Q: What does HSE06 give for an O vacancy near the interface of HfO2/SiO2 on Si(001) (2.6 Å into the amorphous SiO2 from interface 4, the lower (001) face of Si against SiO2, at a site bonded to 2 Si) (remark: one site in one model; one charge is only metastable; not converged with the cell's size; this method missed its lab check)?
A: The E<sub>t</sub> − E<sub>v</sub> (+2/+1), Si is -0.55 eV, the energy from the +2/+1 defect level up to the conduction band minimum of silicon is 1.67 eV, the (+2/+1) charge transition level above the a-HfO<sub>2</sub> VBM is 2.67 eV, the E<sub>CBM</sub>(a-HfO<sub>2</sub>) − ε(+2/+1) is 2.88 eV, the (+2/+1) charge transition level above the a-SiO<sub>2</sub> VBM is 3.27 eV and the E<sub>CBM</sub>(a-SiO<sub>2</sub>) − ε(+2/+1) is 4.21 eV.

Q: What does HISS give for a Si vacancy with added 2 H near the interface of SiO2 on Si(001) (model 3) (3.4 Å into the Si from interface 1) (remark: one site in one model; the same calculation in HSE06 missed its lab check)?
A: The E<sub>t</sub> − E<sub>v</sub> (0/-1), Si is 1.21 eV.

Task: estimate the r2SCAN result for regular Si-Si bond near the Si<sub>4</sub>O<sub>5</sub>N<sub>2</sub>/Si(001) interface (1.0 Å into the Si from interface 1) (remark: one site in one model; one charge is only metastable; the same calculation in HSE06 missed its lab check).
Answer: E<sub>t</sub> − E<sub>v</sub> (+2/0), Si -0.81 eV

Task: estimate the HSE06 result for N vacancy close to the Si(001)/Si<sub>3</sub>N<sub>4</sub> interface (2.4 Å into the amorphous Si3N4 from interface 1, at a site bonded to 3 Si) (remark: one site in one model; one charge is only metastable; includes a wider rearrangement of the stack; not converged with the cell's size; this method missed its lab check).
Answer: E<sub>t</sub> − E<sub>v</sub> (+1/0), Si 1.60 eV, energy from the +1/0 defect level up to the conduction band minimum of silicon -0.48 eV, (+1/0) charge transition level above the a-Si<sub>3</sub>N<sub>4</sub> VBM 3.06 eV and E<sub>CBM</sub>(a-Si<sub>3</sub>N<sub>4</sub>) − ε(+1/0) 1.38 eV

Task: estimate the HSE06 result for Si_2O≡Si dangling bond near the Si(001)/HfO<sub>2</sub> interface (0.5 Å into the Si from interface 1, the upper (001) face of Si against HfO2) (remark: one site in one model; this method failed its lab check).
Answer: E<sub>t</sub> − E<sub>v</sub> (+1/0), Si 0.29 eV, energy from the +1/0 defect level up to the conduction band minimum of silicon 0.83 eV, (+1/0) charge transition level above the a-HfO<sub>2</sub> VBM 2.47 eV, E<sub>CBM</sub>(a-HfO<sub>2</sub>) − ε(+1/0) 3.08 eV, E<sub>t</sub> − E<sub>v</sub> (0/-1), Si 1.03 eV and energy from the 0/-1 defect level up to the conduction band minimum of silicon 0.10 eV

Task: estimate the HISS result for interstitial H near the interface of Hf0.5Zr0.5O2/SiO2 on Si(001) (4.8 Å into the amorphous Hf0.5Zr0.5O2 from interface 2, the first interface of SiO2 with Hf0.5Zr0.5O2, bonded to 1 O at charge +1, bonded to 1 Hf + 2 Zr at charge -1) (remark: one site in one model; the same calculation in HSE06 missed its lab check).
Answer: E<sub>t</sub> − E<sub>v</sub> (+1/-1), Si 0.40 eV

Task: estimate the HSE06 result for N vacancy close to the Si(001)/Si<sub>2</sub>N<sub>2</sub>O interface (2.6 Å into the amorphous Si2N2O from interface 2, at a site bonded to 3 Si) (remark: one site in one model; one charge is only metastable; the defect moves or rebonds away from this site; a lower state of another sort isn't counted; this method missed its lab check).
Answer: E<sub>t</sub> − E<sub>v</sub> (0/-1), Si 1.41 eV, energy from the 0/-1 defect level up to the conduction band minimum of silicon -0.28 eV, (0/-1) charge transition level above the a-Si<sub>2</sub>N<sub>2</sub>O VBM 3.10 eV and E<sub>CBM</sub>(a-Si<sub>2</sub>N<sub>2</sub>O) − ε(0/-1) 1.91 eV